[MS2] Be2H3BO5 (space group P1), Va_O[0] (site 2 of 5), 33 atoms per supercell, pure elements as reference (remark: doubtful: it includes the strain energy of another functional's geometry): E_f = 6.7 eV
[r2SCAN+rVV10] SnS2 (space group R-3m), sheet, 2 layers: cleaving energy = 0.3 J m⁻²
[r²SCAN] NiPd3Si4 (space group Pm), Va_Pd[0] (site 2 of 3), 32 atoms per supercell, pure elements as reference: E_f = 2.4 eV
[TPSSh] Bi2ZnK2Cs2 (space group R-3m): mean atomic volume = 50 Å³ per atom
[r2SCAN+SOC] Ag3ZrSc4 (space group P4/mmm), Va_Zr[0], 32-atom simulation cell: density of states within about 0.4 eV of the Fermi energy = 1.069 states/eV per atom
[MACE-MPA-0 (machine-learned potential)] NiHfY(101) (space group P4/nmm), 14.6 Å thick: surface energy σ = 1.4 J m⁻²
[r²SCAN] Rh2BaSi2 (space group P21/c): ΔH_f = -1.0 eV atom⁻¹
[optB88-vdW] Mo4WNb3 (space group P4/mmm): density of states within about 0.4 eV of the Fermi energy = 0.592 states/eV per atom
[r²SCAN] Pt3PdTe8 (space group R-3): ν (Hill average) = 0.353, aggregate compressional wave velocity V_P = 3.719 km s⁻¹, polycrystalline shear wave velocity = 1.771 km s⁻¹, Debye temperature Θ_D from the average sound velocity = 204.1 K
[GGA-PBEsol] Ga2CuAsSe2(010) (space group Cmc21), 6.8 Å thick: surface energy σ = 0.3 J m⁻²
[GGA-PBEsol] Cu3YP2 (space group P-1), Cu_i[0], 24-atom simulation cell: density of states within about 0.4 eV of the Fermi energy = 0.255 states/eV per atom
[GGA-PBEsol] ordered Ta0.5Nb0.5Co(010) (space group P21/m), 7.8 Å thick: density of states within about 0.2 eV of the Fermi energy = 0.982 states/eV per atom